1. Ga3PAs2 (100) surface (Imm2), 6.0 Å thick film: PBE+D3 electron affinity 4.8 eV
2. AlGa4P2As3 (100) surface (I-4m2), 5.9 Å thick film: DFT-LDA electron affinity 5.1 eV
3. BiSb3Te6 (Pm), atomically thin sheet, 1 layer thick: PBE+D3(BJ) electron affinity 4.2 eV
4. GaSBr (Pmmn), atomically thin sheet, 1 layer thick: DFT-LDA electron affinity 5.3 eV
5. In3TeSeS (Cm), atomically thin sheet, 1 layer thick: PBE+D3(BJ) electron affinity 4.3 eV
6. BiRbO2 (001) surface (C2/c), 10.1 Å thick film: DFT (PBEsol) electron affinity 2.3 eV
7. InAlZnO4 (R3m), (11-20) surface, 4.9 Å film: HSEsol electron affinity 4.1 eV
8. Ca2SbCl (P3m1), (11-20) surface, 9.2 Å film: HSE06@PBE electron affinity 2.5 eV
9. molybdenum ditelluride, atomically thin sheet: HSE06 hybrid DFT electron affinity 3.5 eV
10. GaBP2 (11-20) surface (P3m1), 5.2 Å thick film: RPBE electron affinity 5.1 eV
11. MgPbSe2 (11-20) surface (R-3m), 6.1 Å thick film: r2SCAN meta-GGA electron affinity 4.0 eV
12. In2Al3As4Sb (R3m), (11-20) surface, 6.4 Å film: DFT (PBE) electron affinity 4.7 eV
13. InSbTeSe2, atomically thin sheet: HSE06 hybrid DFT (remark: doubtful) electron affinity 4.3 eV
14. AlGaTe2, Pb substituting for Ga in a sheet, 20% Pb: PBEsol+D3(BJ) electron affinity 4.1 eV
15. A-type Y2O3 (P-3m1), (0001) surface, 17.7 Å film: WC electron affinity 2.1 eV; vs lab value: Y2O3 (Ia-3): electron affinity 1.84 eV
16. hafnium oxide (100) surface (P4_2/nmc), 7.1 Å thick film: DFT (PBEsol) electron affinity 2.2 eV; vs lab value: HfO2 (phase not stated): electron affinity 2.7 eV
17. In2AlSb2As (Imm2), (100) surface, 4.4 Å film: HSE06 hybrid DFT electron affinity 3.4 eV
18. In6Te2Se3S (Cm), sheet, 2 layers: PBE+D3 (remark: doubtful) electron affinity 4.2 eV
19. zinc-blende aluminum arsenide (110) surface (F-43m), 6.1 Å thick film: HSEsol electron affinity 5.0 eV; vs lab value: AlAs (zincblende, F-43m): electron affinity 3.5 eV (298 K)
20. Ag2Na3Cl5 (11-20) surface (R-3m), 4.0 Å thick film: DFT (PBE) electron affinity 3.2 eV
21. PbCl2-type thorium disulfide (001) surface (Pnma), 17.1 Å thick film: r²SCAN+D3(BJ) electron affinity 3.6 eV
22. Zn2STe (11-20) surface (P3m1), 4.0 Å thick film: HSE06 hybrid DFT electron affinity 2.6 eV
23. AlScN2 (010) surface (C2/m), 4.5 Å thick film: HSE06 hybrid DFT electron affinity 3.0 eV
24. TiSiO4 (Imm2), (110) surface, 4.9 Å film: DFT (PBEsol) electron affinity 5.6 eV